Simulation summary

## RuCoGeSi (P21), (100) surface, 4.6 Å film
DFT (r2SCAN) results
remark: doubtful
work function: 4.4 eV

## Y7TiN8 (No. 8), far configuration
DFT (r2SCAN) results
remark: doubtful
interaction energy of the pair (negative for attraction): -0.061 eV

## rock-salt SnSe (Fm-3m), (110) surface, 19.2 Å film
DFT (PBEsol) results
work function: 4.2 eV
experiment: SnSe (Pnma): work function 3.9 eV

## SnSi2Ge3(100) slab (No. 119), film thickness: 6.1 Å, termination: H
DFT (r2SCAN) results
distance between the film's outermost nuclei other than H: 4.137 Å
shortest distance between two atoms other than H: 2.378 Å

## Ru3Ir (Imm2), (100) surface, 6.7 Å film
DFT (PBEsol) results
density of states within about 0.2 eV of the Fermi level: 1.302 states/eV per atom

## HfTi2N3 (No. 164)
PET-MAD-S 1.6 (machine-learned potential) results
bulk modulus: 245 GPa

## W2SeTe3 (No. 12)
GLLB-SC results
computed band gap: 1.2 eV

## Ag2PdP2O7 (No. 15), N_O (site 2 of 4), substituted fraction x = 1/14
DFT (PBE) results
lattice constant b: 5.632 Å
lattice constant c: 8.444 Å
mean distance from the doped site to its 2 nearest neighbours: 1.624 Å
change in volume per atom: -1.860 %

## BaZn2Ga2 (No. 129)
DFT (PBE) results
formation energy: -0.3 eV/atom

## NaLaTe2 (R-3m), (10-10) surface, 7.9 Å film
HSE06@PBE results
electron affinity: 3.0 eV

## GaAlN2 (Cm), neutral Ga interstitial, 48-atom cell
DFT (PBEsol) results
computed widest gap near the Fermi level: 1.212 eV
computed gap between filled and empty levels: 0.165 eV

## HfTaS3Se (No. 156), neutral V_S (site 1 of 3), simulation box of 24 atoms
rev-vdW-DF2 results
density of states within about 0.4 eV of the Fermi level: 0.347 states/eV per atom

## InGaAl2N4 (P-42m), neutral In-on-Al antisite, 32-atom cell, from the pure elements
PET-OMat-S (machine-learned potential) results
formation energy: 3.1 eV

## Ni3Sn (P63/mmc)
DFT (PBEsol) results
remark: doubtful
density of states within about 0.2 eV of the Fermi level: 0.587 states/eV per atom

## Cs3KAg2Bi2 (No. 6)
HSE06@PBE results
computed band gap: 1.2 eV

## NaLiTaNbO6 (No. 146)
DFT (PBEsol) results
electron effective mass: 1.23 m_e

## Pb2SSe (No. 166), Bi_Pb, biaxially strained by +1.5% in the (0001) plane ({111} in cubic notation), substituted fraction 1/14
DFT (PBEsol) results
lattice constant a: 4.308 Å
mean distance from the doped site to its 6 nearest neighbours: 2.909 Å

## ε-FeSi-type NiSi(001) slab, 8.9 Å thick
r2SCAN+rVV10 results
work function: 4.9 eV
experiment: NiSi (Pnma): work function 4.84 eV (approximate value)

## SnSSe (P3m1), neutral Se vacancy (site 2 of 2), 24-atom cell
revPBE+D3(BJ) results
computed gap between filled and empty levels: 0.000 eV

## LiAgTa2O6 (No. 155)
DFT (LDA) results
remark: doubtful: the cell and its end members may not have kept one structure
energy of mixing from AgTaO3 and LiTaO3 in the R-3c structure: 18.50 meV/atom

## sulvanite-type Cu3TaS4, neutral H_i, simulation box of 32 atoms
DFT (PBEsol) results
net spin moment of the cell: 1 μB
largest spin moment on one atom: 0.312 μB

## SiGe5N8 (No. 166)
DFT (PBEsol) results
formation energy: -0.3 eV/atom

## WTiO4 (No. 44)
DFT (PBEsol) results
lattice constant a: 3.997 Å
lattice constant b: 6.561 Å
lattice constant c: 7.315 Å

## rutile-type ZrO2
DFT (LDA) results
remark: doubtful: it includes the strain energy of another functional's geometry
formation energy: -3.8 eV/atom
experiment: ZrO2 (baddeleyite, P21/c): formation enthalpy -1100.6 kJ/mol, or -3.8022 eV/atom (298 K)

## BaAu2PbO4(010) slab (No. 12), 3.8 Å thick
SevenNet-l3i5 (machine-learned potential) results
surface energy: 0.3 J/m2

## Sr2Hf2Pb2Bi (No. 9)
DFT (PBE) results
density of states within about 0.4 eV of the Fermi level: 0.732 states/eV per atom

## K2NaSb (No. 186)
PET-OMAD-S (machine-learned potential) results
remark: doubtful: the cell and its end members may not have kept one structure
energy of mixing from Na3Sb and K3Sb in the P63/mmc structure: 34.51 meV/atom

## ZnCd5Te6 (No. 157), neutral Zn_Cd (site 2 of 2), simulation box of 36 atoms
DFT (PBEsol) results
computed widest gap near the Fermi level: 0.737 eV
computed gap between filled and empty levels: 0.737 eV

## Cd5SSe2Te2 (No. 160), Sb_Te (site 1 of 2), Sb doping level: 25%
DFT (PBE) results
lattice constant a: 4.428 Å
lattice constant c: 55.39 Å
mean distance from the doped site to its 4 nearest neighbours: 2.858 Å
change in volume per atom: -0.465 %

## Na2LiN3O6 (No. 44)
DFT (PBEsol) results
remark: doubtful: it includes the strain energy of another functional's geometry
formation energy: -0.9 eV/atom

## Ti3HfCN3 (No. 160)
PET-OMat-S (machine-learned potential) results
elastic constant C44: 169.6 GPa

## Ga3Al3P5As (No. 25), Sn_P (site 1 of 3), substituted fraction x = 1/10
DFT (PBE) results
lattice constant a: 3.922 Å
lattice constant b: 11.96 Å
lattice constant c: 5.625 Å
mean distance from the doped site to its 4 nearest neighbours: 2.618 Å
change in volume per atom: 3.239 %